Simulation summary

When a Ge vacancy near the interface of SiO2 on Ge(001) (3.4 Å into the Ge from interface 1, at a site bonded to 4 Ge) is calculated with HSE (remark: one site in one model), the net spin moment (charge state -1) is 1 μB, the shortest distance across the vacancy, Ge-Ge (charge state -1) is 3.12 Å and the largest Hirshfeld spin of one atom, on Ge (charge state -1) is 0.18 μB.
We ran r²SCAN+rVV10 on rev-vdW-DF2 geometries on an ordered monolayer of the phosphonic acid C12H27O3P (R-PO(OH)2 → RPO3H* + ½ H2, R = dodecyl) on unmodified TiC (100) surface (areal density 3.06 nm⁻², 2-molecule supercell) (remark: not checked against measurements) and found that its reaction energy per molecule (from the uncoated surface and the gas, negative if favourable) is -2.72 eV and its work function of the uncoated surface is 4.55 eV.